According to r2SCAN, the Ni-Co-Cu-Al compound Ni₆Co₃Cu₂Al [#71] (remark: doubtful: it includes the strain energy of another functional's geometry) has an energy of mixing from Ni6Cu5Al and Ni6Co5Al in the Immm structure of 39.40 meV/atom.